Computed values

HSE06 hybrid DFT gives LiAgUBr6 (space group Pnn2) a max abs(m) in U atomic spheres of 1.94 Bohr magnetons.
HSE06 hybrid DFT predicts that Hg₂RhF₈ (space group #2) has a max abs(m) in Rh atomic spheres of 0.60 Bohr magnetons.
HSE06 hybrid DFT predicts that NaCe(CO3)2 (space group Pmc21) has a max abs(m) in Ce atomic spheres of 0.96 Bohr magnetons.
HSE06 hybrid DFT predicts that Cs₄ReO₅ (space group #79) has a max abs(m) in Re atomic spheres of 0.36 Bohr magnetons.
HSE06 hybrid DFT gives Fr2TlCeF6 (space group Fm-3m) a max abs(m) in Ce atomic spheres of 0.93 Bohr magnetons.
HSE06 hybrid DFT gives Li6TiI8 (space group R-3m) a max abs(m) in Ti atomic spheres of 1.70 Bohr magnetons.
HSE06 hybrid DFT gives NaHgOsO₄ (space group #63) a max abs(m) in Os atomic spheres of 0.32 Bohr magnetons and a max abs(m) in O atomic spheres of 0.13 Bohr magnetons.
HSE06 hybrid DFT gives MgNiO₂ (space group #166) a max abs(m) in Ni atomic spheres of 1.71 Bohr magnetons and a max abs(m) in O atomic spheres of 0.13 Bohr magnetons.